Computed values

1. Ni(iPr-amd)2 adsorbed on Si-terminated NiSi2(111), iPr-amd: N,N'-diisopropylacetamidinate: optB88-vdW//rev-vdW-DF2 (remark: the same calculation in rev-vdW-DF2 missed its lab check on binding energies) harmonic free energy of adsorption at 10 Pa (200 °C) -1.63 eV, harmonic free energy of adsorption at 10 Pa (300 °C) -1.27 eV, harmonic free energy of adsorption at 10 Pa (400 °C) -0.91 eV
2. clean GaN(10-10), etch step CF4(g) → CF3 (on 1 Ga and 1 N) + F (on 1 Ga) (CF4 breaking its C-F bond), 0.99 nm² supercell: transition-state theory on rev-vdW-DF2//r²SCAN+rVV10 (remark: not checked against measurements) log10 of the rate of crossing the barrier in s⁻¹ (from the gas at 1 Torr, per free site, 25 °C) -20.8, log10 of the rate of crossing the barrier in s⁻¹ (from the gas at 1 Torr, per free site, 250 °C) -10.8, log10 of the rate of crossing the barrier in s⁻¹ (from the gas at 1 Torr, per free site, 600 °C) -5.3, log10 of the rate constant of crossing the barrier in s⁻¹ (from the adsorbed state, 25 °C) -13.5, log10 of the rate constant of crossing the barrier in s⁻¹ (from the adsorbed state, 250 °C) -2.5
3. gaseous AlMe3(C2H4): PBE0-D3(BJ) shortest Al-C distance (centre to ligand) 1.968 Å, longest Al-C distance (centre to ligand) 2.636 Å, intrinsic atomic orbital charge on the central Al 1.10 e, Bader charge on the central Al 2.31 e
4. a-InGaZnO4 cooled at a rate of 270 × 10¹² K/s, In atom (bonded to 5 O; 2.92 Å from the defect) at an O vacancy (charge +2; the missing O was bonded to 2 In and 1 Ga; nearest metals In at 2.6 Å, In at 2.6 Å, Zn at 2.8 Å, In at 2.9 Å and Ga at 3.1 Å): DFT (r2SCAN) (remark: not checked against measurements; a learned potential made the glass; without the cell's charged background, about 0.2 eV higher per unit of positive charge; with the core hole its sign may differ) initial-state In 1s binding-energy shift (relative to its element's mean in the defect-free film) 0.51 eV, initial-state In 1s binding-energy shift (relative to the same atom without the defect) 0.45 eV
5. Si(100)-(2×1), with one H on each dimer atom, surface Si atom (bonded to H and 2 Si, and to O of the adsorbate; level with the adsorbate-free surface's top heavy atom) beside reacted SOCl2 (split into ClOS (on Si) and Cl (on Si)), coverage 0.85 per nm²: HSE06 ΔSCF on r²SCAN+rVV10 geometries (remark: its lab check passed, but had no case like this; other products may be lower) core-level Si 2p3/2 binding energy (from the vacuum level of the adsorbate-free surface, calibrated to one measured line) 105.01 eV, core-level Si 2p3/2 binding-energy shift (relative to the substrate's own line) 1.10 eV
6. water-induced splitting of the Si–N linkage of Si(NH2)F2-NHSiH3 (a molecular model of silicon nitride) in aqueous media, 3 additional explicit water molecules, pure water, associative mechanism: ωB97M-V/C-PCM//B3LYP-D4 (remark: this method missed its lab check; probably overstates the barrier, as another protonated group would leave first; another path, with a much lower barrier, may be taken instead; ωB97M-V's Si-N barriers are far below those from measured etch rates) Gibbs energy barrier at 25 °C (largest rise from the reactants or any minimum reached first) 58.7 kJ/mol, log10 of the Eyring rate per bond in s⁻¹ (25 °C, in pure water) 2.5
7. wurtzite CoO(0001) with 5.7 bridging OH per nm² (a model of cobalt's native oxide), reaction [C2H3O2]* + Hf(NMe2)4 → NMe2* + [C2H3O2]Hf(NMe2)3* (Hf(NMe2)4 = tetrakis(dimethylamido)hafnium) at a full inhibitor layer of acetic acid (bound by AcOH + OH* → C2H3O2* + H2O; 5.7 per nm²), less one molecule per cell,, 1.40 nm² cell: r²SCAN+rVV10 (remark: other bonds change too) Bader charge of the reacting Co atom at the transition state 1.29 e, Bader charge of the reacting O atom at the transition state -1.31 e, Bader charge of the reacting Hf atom at the transition state 2.56 e, Bader charge of the reacting N atom at the transition state -1.17 e
8. wurtzite Al0.75Sc0.25N in which Be replaces 6.25% of the cations and 2.08% of the N sites are left vacant for charge compensation, zero pressure, one Al33Sc12Be3N47 SQS: DFT (LDA) (remark: the same calculation in r2SCAN+rVV10 missed its lab check) electromechanical coupling kt² 17.6 %
9. model SiOCH: methylated a-SiO2, 2.8 Si-CH3 nm⁻², 1.4 OH nm⁻², reaction O-H* + Ir(acac)3 → O-Ir(acac)2* + Hacac (Ir(acac)3 = tris(acetylacetonato)iridium) at a full inhibitor layer of (dimethylamino)trimethylsilane (bound by SiMe3(NMe2) + H* → SiC3H9* + C2H7N; 0.7 per nm²), in-plane cell area 1.45 nm², pressure of the gas 10 Pa: transition-state theory on HSE06-D3(BJ)//r²SCAN+rVV10 (remark: not checked against measurements; crowded by its periodic images; one patch of a glass that a learned potential made; the product can fall back, so it assumes a further step that takes 1 s; the slab may have a lower form; with estimated vibrations) log10 of the net rate per site in s⁻¹, ignoring competing reactions (150 °C) -25.3, log10 of the net rate per site in s⁻¹, ignoring competing reactions (250 °C) -21.9, log10 of the net rate per site in s⁻¹, ignoring competing reactions (350 °C) -18.4
10. Si2Ta (P6_422), (11-20) slab, outer planes as cut: Si2/Ta2Si2/TaSi2/Si2 at depths of 0.0/0.1/1.3/2.4 Å: RPBE//rev-vdW-DF2 (remark: not checked against measurements) work function 4.07 eV [expt.: Si2Ta (P6222): work function = 4.71 eV (298 K)]
11. gas-phase reaction Nb(nPr)F4 → NbF4 + nPr: a collision-limit estimate on ωB97M(2)//PBE0-D3(BJ) (remark: not checked against measurements) log10 of an upper bound on the high-pressure rate constant in s⁻¹ (200 °C) -4.9, log10 of an upper bound on the high-pressure rate constant in s⁻¹ (300 °C) -0.5, log10 of an upper bound on the high-pressure rate constant in s⁻¹ (400 °C) 2.5
12. the reaction AlHI2* → AlI2* + H* on Al/Sc-terminated Al3Sc(111): harmonic transition-state theory on rev-vdW-DF2 (remark: this method missed its lab check on barriers) log10 of the forward rate constant in s⁻¹ (200 °C) 10.1, log10 of the forward rate constant in s⁻¹ (300 °C) 10.6, log10 of the forward rate constant in s⁻¹ (400 °C) 11.0, log10 of the backward rate constant in s⁻¹ (300 °C, per site at unit coverages) 9.5, log10 of the reaction probability per collision from the gas (300 °C) 0.0
13. non-crystalline In–Ga–Zn oxide with [In]:[Ga]:[Zn] = 3:1:2, In atom (bonded to 6 O; 3.44 Å from the defect) at an O vacancy holding one H (charge +1; as H on metal; the missing O was bonded to 3 In and 1 Zn; nearest metals Zn at 1.7 Å, In at 2.2 Å, In at 2.5 Å, In at 2.6 Å and In at 3.4 Å): LAK on r²SCAN geometries (remark: such values missed their lab check, which had only other elements; a learned potential made the glass; includes a lasting rearrangement of the glass) quadrupole coupling C_Q of ¹¹⁵In 146 MHz
14. gaseous RhBr⁻, doublet, anion of: rhodium monobromide: ωB97X-D3(BJ) Hirshfeld charge on the Rh atom -0.45 e, Hirshfeld charge on the Br atom -0.55 e, Hirshfeld spin population on the Rh atom 0.98, Hirshfeld spin population on the Br atom 0.02
15. wurtzite OZn, C_{O} defect, charge 0, spin 1, about C1 symmetry, nucleus: Zn with 3 O at 1.96 to 2.00 Å and 1 C at 2.01 Å, 2.01 Å from the atom with the most spin: hybrid DFT (HSE06) quadrupole coupling eQVzz/h of ⁶⁷Zn 5.99 MHz, field-gradient asymmetry η 0.41, net spin on the atom (in its Voronoi cell) 0.084 electrons, net s spin on the atom (in its PAW sphere) 0.010 electrons, net p spin on the atom (in its PAW sphere) 0.028 electrons, net d spin on the atom (in its PAW sphere) 0.038 electrons
16. gaseous AlH2(NiPr2), name: (diisopropylamido)dihydridoaluminium: binary-encounter-Bethe (BEB) theory on Hartree-Fock orbitals with an ωB97M-V threshold (remark: not checked against measurements) total electron-impact ionization cross section at 70 eV 21.6 Å², total electron-impact ionization cross section at 100 eV 20.9 Å², total electron-impact ionization cross section at 200 eV 16.4 Å², total electron-impact ionization cross section at 500 eV 9.55 Å², total electron-impact ionization cross section at 1000 eV 5.76 Å²
17. the aqueous cleavage of the Si-O bond of Si(OH)3-OSi(OH)3 (a cluster model of SiO2) by acid hydrolysis with H3O⁺, 4 further explicit waters, etchant at 1 mol/L, associative path: ωB97M-V/SMD//B3LYP-D4 (remark: this method missed its lab check; probably too high, as the hydronium must stay beside the bond) gas-phase electronic part of the Gibbs energy barrier at 25 °C -57.3 kJ/mol, continuum solvation part of the Gibbs energy barrier at 25 °C 64.0 kJ/mol, zero-point part of the Gibbs energy barrier at 25 °C 12.9 kJ/mol, thermal enthalpy part of the Gibbs energy barrier at 25 °C -5.7 kJ/mol, entropic (-TΔS) part of the Gibbs energy barrier at 25 °C 67.0 kJ/mol
18. Al-terminated Al3Ta(110) with an adsorbed I atom: optB88-vdW//rev-vdW-DF2 (remark: the same calculation in rev-vdW-DF2 missed its lab check) adsorption energy (negative if bound) -2.91 eV, formation energy (against HI(g) and H2(g)) -1.83 eV
19. one HF molecule on free-standing monolayer 1H-MoS2 with one S vacancy in the upper face: r²SCAN+rVV10 (remark: r2SCAN+rVV10 missed its lab check on the few such cases measured) adsorption energy (in its physisorption well on the upper side, negative if bound) -0.234 eV
20. lone copper adatom at a close-packed step on Cu(100) whose edge has cobalt in every second site: DFT (PBEsol) (remark: the added element's arrangement is assumed) energy at the step's foot relative to the terrace -0.493 eV
21. amorphous Si3N4 with surface densities of 4.3 NH2 and 4.3 NH per nm², trimethylamine adsorbed, 1.16 nm² surface unit cell: transition-state theory on optB88-vdW//r²SCAN+rVV10 (remark: not checked against measurements; one patch of a glass that a learned potential made; the slab has a lower form) Arrhenius activation energy of molecular desorption (250 °C) 0.54 eV, log10 of the rate constant of molecular desorption in s⁻¹ (150 °C) 9.3, log10 of the rate constant of molecular desorption in s⁻¹ (250 °C) 10.6, log10 of the rate constant of molecular desorption in s⁻¹ (350 °C) 11.4, log10 of the rate constant of molecular desorption in s⁻¹ (450 °C) 12.0
22. reaction WO2Cl2(g) + 5 SiH3CH3(g) → WSi2(s) + SiCl2(g) + 2 SiO(g) + 15/2 H2(g) + 5 CH3(g): RPBE//rev-vdW-DF2 (remark: this method missed its lab check, putting depositions too far uphill) electronic reaction energy 12.94 eV, reaction free energy with each gas at 1 bar (200 °C) 6.26 eV, reaction free energy with each gas at 1 bar (300 °C) 5.06 eV, reaction free energy with each gas at 1 bar (400 °C) 3.85 eV
23. OH-terminated amorphous Al2O3 (7.2 OH nm⁻²), reaction O-H* + Hf(NMe2)4 → O-Hf(NMe2)3* + HNMe2 (Hf(NMe2)4 = tetrakis(dimethylamido)hafnium) at a full inhibitor layer of acetylacetone (enol) (bound by Hacac + OH* → C5H7O2* + H2O; 3.6 per nm²), less one molecule per cell,, in-plane cell area 1.11 nm², pressure of the gas 10 Pa: transition-state theory on ωB97M-V//r²SCAN+rVV10 (remark: not checked against measurements; an unconfirmed saddle; one patch of a glass that a learned potential made; the slab has a lower form; with estimated vibrations) Arrhenius activation energy of the reaction from the adsorbed state (250 °C) 1.17 eV, log10 of the rate constant of the reaction from the adsorbed state in s⁻¹ (250 °C) -3.7, log10 of the reverse rate constant in s⁻¹ (250 °C) 9.3, log10 of the reaction probability per collision (250 °C) -14.6
24. β-Ga2O3 (C2/m), Tc on Ga's site, in its lowest form at each charge: DD-r²SCAN (remark: the supercell may bias an open shell's anisotropy; not checked against measurements) slope of the formation energy with tensile biaxial strain in the (001) plane (charge 0) -104 meV/%, slope of the formation energy with tensile strain under uniaxial stress along [100] (charge 0) -10 meV/%
25. AlClI(ads) → AlI(ads) + Cl(ads) on CoAl(110) with mixed Al/Co termination: RPBE//rev-vdW-DF2 (remark: a bond is so stretched that an adsorbate may be little more than its pieces; the barrier may be far too high, as the path may not begin at the reactant's lowest pose) activation barrier from the adsorbed reactant 0.92 eV
26. non-crystalline In–Ga–Zn oxide with [In]:[Ga]:[Zn] = 2:1:2, O atom (neighbours Zn at 1.97 Å (which has 3 O), Zn at 2.00 Å (4 O), Zn at 2.00 Å (5 O), In at 2.29 Å (5 O); 2.99 Å from the defect) at an O vacancy holding one H (charge +1; as H on metal; the missing O was bonded to 1 In, 1 Ga and 1 Zn; nearest metals Ga at 1.8 Å, Zn at 1.9 Å, In at 2.2 Å, In at 3.5 Å and Ga at 3.5 Å): LAK ΔSCF on r²SCAN geometries (remark: not checked against measurements; a learned potential made the glass; without the cell's charged background, about 0.2 eV higher per unit of positive charge) core-level O 1s binding-energy shift (relative to its element's mean in the defect-free film) -0.08 eV
27. neutral I atom interacting with a neutral Hg atom in vacuum, most stable electronic state found: scalar-relativistic r²SCAN highest occupied orbital energy (2.6 Å apart) -6.09 eV
28. an isolated pair of neutral Be and W atoms, lowest electronic state found, head-on collision, by centre-of-mass energy: scalar-relativistic Hartree-Fock (remark: not checked against measurements; lacks spin-orbit coupling, which matters here) distance of closest approach (at 1 eV) 1.941 Å, distance of closest approach (at 3 eV) 1.730 Å, distance of closest approach (at 10 eV) 1.380 Å, distance of closest approach (at 30 eV) 1.066 Å, distance of closest approach (at 100 eV) 0.800 Å
29. thermal ALD of Ni2Si on Ni-terminated δ-Ni2Si(100) (b < a < c setting) using Ni(CH2CHCH2)2 followed by Si3H8, doses: 10 Pa for 2 s then 100 Pa for 10 s, with 5 s purges: a mean-field microkinetic model on RPBE//rev-vdW-DF2 (worse than guessing on published processes) (remark: this model missed its lab check; growth from the precursor alone may be false; the precursor already loosens a ligand as it lands; the model has no sink for the precursor's carbon, so any that stays limits growth; saturation is unsure, as dense layers rebuild the surface; unlimited, CVD-like growth from an endless supply of gas, off the film's composition, with solid C favoured) net Ni growth per cycle (100 °C) 2.8 atoms/nm², net Si growth per cycle (100 °C) 5.7 atoms/nm², net Ni growth per cycle (200 °C) 4.5 atoms/nm², net Si growth per cycle (200 °C) 8.9 atoms/nm², net Ni growth per cycle (300 °C) 41 atoms/nm², net Si growth per cycle (300 °C) 83 atoms/nm²
30. CaF2-type CoSi2, monocrystalline, zero surface specularity, mean over crystallographic orientations: PBEsol + a Boltzmann size-effect model (remark: not checked against measurements; its bulk resistivity comes from a calculation that missed its lab check) square-wire resistivity at 295 K (5 nm wide) 27.0 μΩ cm, square-wire resistivity at 295 K (10 nm wide) 17.8 μΩ cm, square-wire resistivity at 295 K (20 nm wide) 13.2 μΩ cm, square-wire resistivity at 295 K (50 nm wide) 10.5 μΩ cm
31. TS2 structure for aqueous-phase Si–O scission of Si(OH)F2-OSiH3 (a molecular model of SiO2) by the NH2O⁻ anion, 3 further explicit waters, etchant at 1 mol/L, associative path; at this point: Si-O forms: ωB97M-V/SMD//B3LYP-D4 Si-O Wiberg bond order (bond to the leaving group) 0.61, intrinsic atomic orbital charge on the central Si 1.90 e, intrinsic atomic orbital charge on the leaving O -1.04 e, Si-O Wiberg bond order (forming bond) 0.16
32. neutral Ar atom interacting with a neutral W atom in vacuum, spin-polarized (unrestricted), lowest state found: scalar-relativistic LDA (remark: unlike r2SCAN's) net number of unpaired spins (1.2 Å apart) 0.00, net number of unpaired spins (2.2 Å apart) 4